First-principles data

When trigonal Cs3Sb2Br9 [P-3m1] is calculated with r²SCAN+rVV10, the shear modulus μ is 9 GPa and the E is 22 GPa.

We ran r²SCAN+rVV10 on rhombohedral Cs2NaPd3IrTe6 [R-3m] and found that its shear modulus μ is 17 GPa and its E is 43 GPa.

We ran r2SCAN meta-GGA on orthorhombic FeOsSi4 [Cmce] and found that its shear modulus μ is 134 GPa and its E is 331 GPa.

When SnTa2MoSe3S3 [P63] is calculated with r2SCAN meta-GGA, the shear modulus μ is 38 GPa and the E is 90 GPa.

We ran r2SCAN meta-GGA on triclinic NaSr3Bi3WO12 [P1] and found that its shear modulus μ is 41 GPa and its E is 106 GPa.

When orthorhombic Rh4BeSi2 [Pnma] is calculated with r2SCAN meta-GGA, the shear modulus μ is 101 GPa and the E is 265 GPa.

When rhombohedral Ta3C2P [R3m] is calculated with r2SCAN meta-GGA, the shear modulus μ is 186 GPa and the E is 459 GPa.

We ran r²SCAN+U on monoclinic Na4NiO3 [Cc] and found that its shear modulus μ is 24 GPa and its E is 62 GPa.

We ran r2SCAN meta-GGA on orthorhombic Mo3O7F2 [Ama2] and found that its shear modulus μ is 88 GPa and its E is 227 GPa.

When Ga7N6 [R3m] is calculated with r2SCAN meta-GGA, the shear modulus μ is 101 GPa and the E is 253 GPa.

We ran r2SCAN meta-GGA on Ta4CoGe [P4/mcc] and found that its shear modulus μ is 130 GPa and its E is 327 GPa.

When GeTe3 [P4/mmm] is calculated with r²SCAN+rVV10, the shear modulus μ is 17 GPa and the E is 46 GPa.

We ran r2SCAN meta-GGA on rhombohedral Ti6NbCN6 [R3m] and found that its shear modulus μ is 199 GPa and its E is 487 GPa.

We ran r2SCAN meta-GGA on orthorhombic Tl3VO4 [Imm2] and found that its shear modulus μ is 11 GPa and its E is 30 GPa.

When Mg3Pd(OH)6Cl2 [C2/m] is calculated with r²SCAN+rVV10, the shear modulus μ is 26 GPa and the E is 65 GPa.

When perovskite-type CdVO3 is calculated with r²SCAN+U, the shear modulus μ is 93 GPa and the E is 242 GPa.

When NiFe2PdO6 [R3] is calculated with r²SCAN+U, the shear modulus μ is 86 GPa and the E is 228 GPa.

When orthorhombic NaLiC12 [Pmmm] is calculated with r2SCAN meta-GGA, the shear modulus μ is 102 GPa and the E is 249 GPa.

We ran r2SCAN meta-GGA on rhombohedral TiC4 [R-3m] and found that its shear modulus μ is 261 GPa and its E is 613 GPa.

When monoclinic AgNi2PdO4 [C2/m] is calculated with r2SCAN meta-GGA, the shear modulus μ is 54 GPa and the E is 148 GPa.

When rhombohedral Ra3La(BO3)3 [R-3] is calculated with r2SCAN meta-GGA, the shear modulus μ is 30 GPa and the E is 78 GPa.

When stannite-type Cu2CdGeTe4 is calculated with r²SCAN+rVV10, the shear modulus μ is 23 GPa and the E is 59 GPa.

We ran r2SCAN meta-GGA on tetragonal Sc2Ni2GeTe [I-42d] and found that its shear modulus μ is 71 GPa and its E is 176 GPa.

When monoclinic Ca3AgSn3 [C2/m] is calculated with r2SCAN meta-GGA, the shear modulus μ is 30 GPa and the E is 73 GPa.

We ran r²SCAN+U on BiMnAuO5 [Pbam] and found that its shear modulus μ is 47 GPa and its E is 122 GPa.

We ran r2SCAN meta-GGA on triclinic Zn6Mn5Ge2SiN14 [P1] and found that its shear modulus μ is 59 GPa and its E is 159 GPa.

We ran r2SCAN meta-GGA on Cu3As [P63cm] and found that its shear modulus μ is 22 GPa and its E is 62 GPa.

When tetragonal Au4Be3 [P4/mmm] is calculated with r2SCAN meta-GGA, the shear modulus μ is 43 GPa and the E is 118 GPa.

When cubic Sc3TiPt4 [Im-3m] is calculated with DFT (PBEsol), the shear modulus μ is 38 GPa and the E is 107 GPa.

When HgIn2S3I2 [C2] is calculated with r²SCAN+rVV10, the shear modulus μ is 11 GPa and the E is 29 GPa.

When monoclinic HBO2 [Cc] is calculated with r2SCAN meta-GGA, the shear modulus μ is 78 GPa and the E is 173 GPa.

When tetragonal Zn2SnSi2As2Se [P-4m2] is calculated with r2SCAN meta-GGA, the shear modulus μ is 39 GPa and the E is 98 GPa.